DFT results

## triclinic Fe₄Co₆Ni₅Pd (P1)
MACE-MPA-0 (machine-learned potential) results
remark: doubtful: the cells may differ in a second way, such as a distortion that only some of them made, so their differences needn't come from the stated change
ΔH_mix relative to Fe₂Co₃Ni₃ (C2/m) and Fe₂Co₃Pd₃ (C2/m): 12.75 meV per atom